HgAg₂GeS₄ in I4̄ / r²SCAN+rVV10 / formation enthalpy: -0.28 eV/atom
SnBa₁₁SiAs₈ in Iba2 / r²SCAN+rVV10 / volume: 34.3 Å^3/atom